Q: What does optB86b-vdW give for rhombohedral InGeBr3 (R-3)?
A: The magnetic moment is 0.00 μB/atom.